DFT results

WSi2 [I4/mmm], Be migration by the interstitial mechanism
functional: optB86b-vdW on r2SCAN geometries
remark: not checked against measurements
migration barrier (along [001]): 2.67 eV
upper bound on the migration barrier (in all three dimensions): 3.04 eV

O vacancy diffusing along the (111) twin boundary of m-HfO2, defect charge +2
functional: GGA-PBEsol
remark: the same calculation in r2SCAN missed its lab check; no finite-size charge correction; the two grains differ in potential
migration barrier (along [1-10]): 1.88 eV
migration barrier (in the plane, perpendicular to [1-10]): 1.88 eV
migration barrier in the easiest direction minus the bulk's: 1.11 eV